DFT results

- scandium sesquisulfide (Fddd), ruthenium-for-scandium substitution (site 2 of 2), 1 in every 16 substituted: r2SCAN+D3(BJ)-ATM substitution energy E_sub 5.68 eV
- copper zinc gallium telluride (CuZn2GaTe4) (I-42m), arsenic-for-tellurium substitution, 1 in every 20 substituted: DFT-r2SCAN unit cell dimension a 6.046 Å, c 12.06 Å, average distance from the impurity site to the 4 nearest atoms 2.398 Å, per-atom volume change ΔV/V0 -1.327 %
- intermetallic Ti2AgAl3 (Cmmm): PET-OMat-S (machine-learned potential) lowest optical phonon frequency at Γ (imaginary shown as negative) 99.66 cm⁻¹
- aluminum yttrium oxide (AlYO3) (C2/m): SevenNet-0 (machine-learned potential) Debye temperature derived from elastic moduli 508.9 K
- tantalum vanadium silicide (Ta3V3Si2) (R32): DFT-PBEsol K0 205 GPa
- W2SSeTe2 (P3m1), antimony-for-tellurium substitution (site 1 of 2), 12.5% Sb doping: rev-vdW-DF2 unit cell dimension a 3.348 Å, c 13.57 Å, average distance from the impurity site to the 3 nearest atoms 2.793 Å, per-atom volume change ΔV/V0 -0.782 %
- c-indium sesquioxide, chromium-for-indium substitution (site 1 of 2), 1 in every 16 substituted: r2SCAN+rVV10 (remark: doubtful: it includes the strain energy of another functional's geometry) substitution energy E_sub -1.11 eV
- CrRh2 (I4/mmm): PET-OMat-S (machine-learned potential) volume per atom 13.3 Å3/atom
- Zr2VNi3 (R-3m), neutral Zr-on-V antisite, 24-atom cell: DFT-PBEsol density of states within about 0.4 eV of the Fermi energy 1.183 states/eV per atom
- intermetallic Ba2RhNi2 (R-3m): PET-OMat-S (machine-learned potential) volume per atom 29.9 Å3/atom
- Sb2Te5 (C2/m), nanosheet, layer count 1: rVV10 cleavage energy Ecl 0.37 J/m^2
- cesium manganese chloride (Cs2MnCl6) (Fm-3m), (110) surface, 3.6 Å slab: DFT-PBEsol ionisation energy 6.62 eV
- Sc2TaNbO8 (Immm), N substituting for O (next to 2 Sc and 1 Ta), 12.5% N: DFT-r2SCAN (remark: doubtful: a reported test of magnetic order or of stability may not show what is said of it) average distance from the impurity site to the 3 nearest atoms 2.110 Å
- cobalt zinc germanide (Co3Zn2Ge2), (0001) thin film, thickness t ≈ 13 Å (ordered-cell indices), Ag substitution at the outermost Zn sites: DFT-PBEsol average nearest-neighbour interatomic distance 2.412 Å, thickness d from the bottommost to the topmost atom 11.83 Å, distance from a substituted site to the nearest host atom in the film 2.686 Å
- Ag12InSn3 (P4/mmm), neutral Sn vacancy (site 2 of 2), 32-atom cell: r2SCAN+SOC (remark: doubtful) density of states within about 0.4 eV of the Fermi energy 0.312 states/eV per atom
- hafnium titanium molybdenum silicide (HfTi4Mo3Si8) (Pmm2): DFT-PBEsol unit cell dimension a 3.092 Å, unit-cell parameter b 8.052 Å, c 9.484 Å
- bismuth oxyselenide (I4/mmm), iron-for-bismuth substitution, 1 in every 10 substituted: DFT (LDA) net μ_spin per cell 5 μB, largest atomic spin magnetic moment 3.919 μB
- Ga2PBi(110) surface (I-42d), 4.2 Å slab: DFT-r2SCAN average nearest-neighbour interatomic distance 2.402 Å, distance between the top and bottom atomic planes of the slab 3.210 Å, min. internuclear distance 2.295 Å
- Ag2CuSiS4 (I-4), indium-for-silicon substitution, 1 in every 4 substituted: DFT-PBEsol density of states within about 0.4 eV of the Fermi energy 0.563 states/eV per atom
- iron copper antimonide (Fe3CuSb12) (R-3), neutral vacancy on the iron sublattice, 32 atoms per supercell: DFT-r2SCAN (remark: doubtful) density of states within about 0.4 eV of the Fermi energy 0.367 states/eV per atom, degree of spin polarisation around EF -1.03 %, net μ_spin per cell 1.33 μB, largest atomic spin magnetic moment 1.704 μB
- scheelite yttrium niobate, manganese-for-niobium substitution, 1 in every 10 substituted: DFT-r2SCAN net μ_spin per cell 2 μB, largest atomic spin magnetic moment 1.599 μB
- intermetallic V5Al3 (I4/mmm): PET-OMAD-S (machine-learned potential) (remark: doubtful: the cell is unstable against strain in DFT) elastic stiffness coefficient c11 155.2 GPa, elastic stiffness coefficient c12 192.4 GPa, elastic stiffness coefficient c13 122.7 GPa, elastic stiffness coefficient c33 236.2 GPa, elastic stiffness coefficient c44 100.7 GPa
- Cs2Al2P2S(110) surface (C2/m), 11.2 Å slab: DFT-HSE06 average nearest-neighbour interatomic distance 2.612 Å, distance between the top and bottom atomic planes of the slab 11.14 Å, min. internuclear distance 2.229 Å
- potassium lanthanum niobium oxide (KLaNb2O6) (I-42m), (100) surface, 5.6 Å slab: DFT-PBEsol E_vac − EF 2.99 eV
- Bi2TeO5 (Aem2), Zr substituting for Bi (3-fold site), 1 in 8: r2SCAN+D3(BJ) unit cell dimension a 11.16 Å, unit-cell parameter b 16.25 Å, c 5.484 Å, average distance from the impurity site to the 3 nearest atoms 2.078 Å, per-atom volume change ΔV/V0 -5.133 %
- thallium metaphosphate(001) surface (P2_1/c), 12.1 Å slab: DFT-PBEsol ionisation energy 6.70 eV
- Pt7In (Fm-3m), Cd substituting for In, 1 in 8: r2SCAN+SOC density of states within about 0.4 eV of the Fermi energy 0.983 states/eV per atom
- SnPbGe5Se5Te2 (Imm2): LAK (remark: doubtful: it includes the strain energy of another functional's geometry) formation energy from the elements -0.11 eV per atom
- AgGe2As3 (Cc), selenium-for-arsenic substitution (site 1 of 3), 1 in every 18 substituted: DFT-r2SCAN theoretical HOMO-LUMO energy gap ΔEHL 0.000 eV
- Ca2Ru2BC (P4mm): DFT-PBEsol Debye temperature derived from elastic moduli 338.9 K
- Sc4RuAg (P4/mmm), neutral Ag-on-Sc antisite (next to 4 Ag and 9 Sc), 24-atom cell: DFT-r2SCAN mean radial shift ⟨Δr⟩ of the defect's first neighbours (negative if inward) -0.053 Å, max. displacement of host atoms 0.286 Å
- InGaSeTe (P3m1), nanosheet, 3-layer-thick film: PBEsol+D3 (remark: doubtful) ionisation energy 5.36 eV